DFT results

CuAu-ordered Ga0.5Al0.5As, point defect Rh_Al, atomically ordered alloy | DD-RSH-CAM | nearest-neighbor Rh-As distance (charge state +2): 2.34 Å | magnitude of the Rh displacement from its lattice site for defect charge +2: 0.08 Å | nearest-neighbor Rh-As distance (charge state +1): 2.37 Å | magnitude of the Rh displacement from its lattice site for defect charge +1: 0.04 Å | nearest-neighbor Rh-As distance (charge state 0): 2.40 Å | magnitude of the Rh displacement from its lattice site for defect charge 0: 0.00 Å